Calculated properties

compound  space group  case  method  remark  result
Ti3Al3La5O18  No. 2  -  HSE06  -  ΔE_f -3.42 eV per atom
ThMn7Ag8F48  No. 2  -  r2SCAN+U  -  magnetic moment per atom 0.20 μB per atom
BaSrMg2Ta2N6  Pmmn  -  PBEsol  -  calculated VBM–CBM gap 1.20 eV
LiSn3  I-42d  -  HSE06+D3  -  ΔE_f -0.05 eV per atom
Ni5Sr10O19  No. 12  -  r2SCAN  -  mean atomic volume 13.1 Å³/atom
NiIr2Sn6  Immm  -  r2SCAN  -  mean atomic volume 21.0 Å³/atom
Ti5Al4Si  P4/m  -  r2SCAN  -  density 3.99 g/cm³; energy relative to the most stable decomposition products 68 meV atom⁻¹; cohesion energy 4.72 eV per atom; DOS at E_F 0.71 per eV per atom
Bi12AuTa3O28  P1  (101) surface  r2SCAN  may be polar  surface energy 0.57 J m-2